Simulation summary

With TPSS, we obtain for BaHfSe3 (P-1) a calculated band gap of 0.26 eV.
With rev-vdW-DF2, we obtain for TiNbWAl (P4mm, No. 99) a calculated band gap of 0.00 eV.
Calculations on a (110)-oriented Co₂Pt surface (I4/mmm, No. 139) (3.7 Å thick) with DFT (r2SCAN) yield a calculated band gap of 0.00 eV.
Calculations on a (010)-oriented Sc₂Fe₂CSn₂ surface (C2/m, No. 12) (8.4 Å thick) with DFT (PBEsol) yield a calculated band gap of 0.00 eV.
With DFT (r2SCAN), we obtain for the (010) surface of α-RuP4 (P21/c) (9.3 Å film) a calculated band gap of 0.49 eV. In experiments on bulk RuP4 (r, CdP4 type, P21/c), the band gap is 0.38 eV (powder, 300 to 500 K, thermal gap, twice the resistivity activation energy, resistivity vs temperature).
With hybrid DFT (HSE06), we obtain for a (001) film of NaP (about 10 Å thick, with K for the outermost Na) a calculated band gap of 1.09 eV.
With DFT (r2SCAN), we obtain for LuScCu₂O₂S₂ (P4mm, No. 99) a calculated band gap of 1.83 eV.
Calculations on the (100) surface of Ag8As (I4/mmm) (13.0 Å film) with hybrid DFT (HSE06) yield a calculated band gap of 0.00 eV.